We ran hybrid DFT (HSE06) on V substituting for Nb in YNbN2 (P63/mmc) (1 in 8) (remark: doubtful: the average over energy may be far from the value at the Fermi level itself, and can even change the other way) and found that its density of states within about 0.4 eV of the Fermi level is 0.012 states/eV per atom.
We ran HSE03 on neutral antisite lanthanum on the tellurium sublattice (next to 4 Ca and 2 La) in CaLa$_4$Te$_5$ (I4/mmm, tetragonal) (calculated in a cell of 50 atoms) and found that its density of states within about 0.4 eV of the Fermi level is 0.515 states/eV per atom.
We ran rVV10 on a neutral hafnium vacancy (site 3 of 4) in Hf$_4$TiS$_4$Se$_6$ (P3m1, trigonal) (calculated in a cell of 45 atoms) and found that its density of states within about 0.4 eV of the Fermi level is 0.149 states/eV per atom.
We ran hybrid DFT (HSE06) on Pt$_3$Au$_{12}$Ag (P4/mmm, tetragonal) and found that its density of states within about 0.4 eV of the Fermi level is 0.251 states/eV per atom.